formula, symmetry, system, method, remark, result
Li2NaKS2, "P4mm, #99", "neutral point defect V_Li, supercell of 24 atoms", PBEsol, -, total spin moment per cell 1 μB; maximum local spin moment 0.184 μB
PbLi2GeCl6, "R3, #146", "neutral point defect Ge_Cl (site 2 of 2), supercell of 40 atoms", WC, -, total spin moment per cell 1 μB; maximum local spin moment 0.596 μB
Mg2Cd3S5, R3m, "Ag substituting for Mg (site 1 of 2), 1 in 8", r2SCAN+D4, -, total spin moment per cell 0.998 μB; maximum local spin moment 0.188 μB
Co2CdF6, "P-31m, #162", "point defect Al_Co, substitution level 1/6", PBEsol+U, "doubtful: the moment doesn't fit the electron count, so bands are partly filled on this k-mesh", total spin moment per cell 15.04 μB; maximum local spin moment 2.835 μB
MnSc2TeO8, "Cmmm, #65", "point defect Nb_Te, substitution level 1/4", PBEsol, -, total spin moment per cell 11 μB; maximum local spin moment 2.415 μB
alpha-quartz GeO2, -, "point defect Pt_Ge, substitution level 1/9", AM05, -, total spin moment per cell 2 μB; maximum local spin moment 0.904 μB
Nb2ZrMgO8, "C2, #5", "neutral point defect Mg_Nb (site 2 of 2), supercell of 24 atoms", AK13, -, total spin moment per cell 3 μB; maximum local spin moment 0.712 μB
2H-NiBaO3, "P6_3/mmc, #194", "point defect Au_Ni, substitution level 1/6", PBEsol+U, -, total spin moment per cell 1 μB; maximum local spin moment 0.785 μB
Ba3SiO5, I4/mcm, "Ag substituting for Si, 1 in 4", WC, -, total spin moment per cell 1 μB; maximum local spin moment 0.209 μB
Mg2CdHgTe4, I-4, "Bi substituting for Te, 1 in 16", r2SCAN, doubtful, total spin moment per cell 1.003 μB; maximum local spin moment 0.280 μB
matlockite-type BaFI, -, "point defect S_F, substitution level 1/8", mBJ, -, total spin moment per cell 1 μB; maximum local spin moment 0.535 μB
Ba3NaSbO6, "R-3c, #167", "neutral point defect Na_Sb, supercell of 44 atoms", PBEsol, -, total spin moment per cell 4 μB; maximum local spin moment 0.491 μB
KAgRuCl6, P312, "neutral Ag interstitial, 27-atom cell", LDA, -, total spin moment per cell 5 μB; maximum local spin moment 0.994 μB
Cs3Rb2CuSb2, R-3m, "neutral Sb vacancy, 32-atom cell", PBEsol, "doubtful: the moment doesn't fit the electron count, so bands are partly filled on this k-mesh", total spin moment per cell 0.750 μB; maximum local spin moment 0.040 μB
CoRuSrO6, "P312, #149", "neutral point defect V_O, supercell of 27 atoms", PBEsol, doubtful, total spin moment per cell 2.999 μB; maximum local spin moment 0.841 μB
V2Ca3O8, "C2/m, #12", "point defect Fe_Ca (site 1 of 2), substitution level 1/12", r2SCAN, -, total spin moment per cell 4 μB; maximum local spin moment 3.578 μB
2H-SiC, P63mc, "Au substituting for Si, 1 in 36", LDA, "doubtful: the moment doesn't fit the electron count, so bands are partly filled on this k-mesh", total spin moment per cell 1.193 μB; maximum local spin moment 0.246 μB
Ni2CuAl, R-3m, "Si substituting for Al, 12.5% Si", PBEsol, doubtful, total spin moment per cell 0.000 μB; maximum local spin moment 0.000 μB
wolframite TaInO4, "P2/c, #13", "point defect Ir_Ta, substitution level 1/4", LDA, -, total spin moment per cell 2 μB; maximum local spin moment 1.021 μB
Ag2MgGeS4, "I-4, #82", "point defect P_S, substitution level 1/16", PBEsol, -, total spin moment per cell 1 μB; maximum local spin moment 0.234 μB
wolframite-type VInO4, -, "point defect Cu_In, substitution level 1/4", PBEsol, -, total spin moment per cell 2 μB; maximum local spin moment 0.820 μB
ZrFeBr6, "C2/m, #12", "point defect Cr_Fe, substitution level 1/4", LDA, doubtful, total spin moment per cell 0.327 μB; maximum local spin moment 3.416 μB
Zn4Se3Te, "Pmm2, #25", "point defect Sb_Te, substitution level 1/4", r2SCAN+D3(BJ), "doubtful: the moment doesn't fit the electron count, so bands are partly filled on this k-mesh", total spin moment per cell 0.778 μB; maximum local spin moment 0.173 μB
Al3GaIn2P6, "P3m1, #156", "neutral point defect V_In (site 2 of 2), supercell of 36 atoms", PBEsol+SOC, doubtful, total spin moment per cell 1.001 μB